DFT results

[DFT (PBE)] Li2BiNbO6 (space group R-3), W_Nb, on 1 of 4 sublattice sites: calculated largest spacing between adjacent energy levels near the Fermi level = 0.942 eV, calculated HOMO-LUMO energy gap ΔEHL = 0.000 eV